Simulation summary

The reaction O-H* + O-In(NMe2)2* → (O)2In(NMe2)* + HNMe2 (later ligand exchange; following O-H* + In(NMe2)3 → O-In(NMe2)2* + HNMe2; the grafted In is bonded to two O of the surface) on hydroxylated bixbyite In2O3(111), with 3.4 bridging OH per nm² (1.78 nm² cell) was studied in r2SCAN+rVV10, where its d(H–N) at the TS (bond formed) equals 1.30 Å, its transition-state interatomic distance of the O–H bond broken in the reaction equals 1.22 Å, its transition-state interatomic distance of the In–N bond broken in the reaction equals 2.15 Å and its minimum possible magnitude of the imaginary frequency at the saddle point equals 758 cm⁻¹.